DFT results

formula, system, method, remark, segregation energy from its most stable site in bulk Rh (negative if bound) (most stable site) [eV]
C in fcc Rh (at the Σ7 (321)[-111] STGB), number of solute atoms per unit GB area = 1.23 nm⁻², DFT-PBEsol, the same calculation in r2SCAN missed its lab check, -0.41